Q: What does r²SCAN give for Pd3IrTi8 in P4/mmm, no. 123?
A: The G is 70.4 GPa, the modulus of elasticity is 184 GPa, the Poisson coefficient is 0.31, the ρ is 7.86 g/cm^3, the incompressibility K is 160 GPa and the universal elastic anisotropy (AU) is 0.77.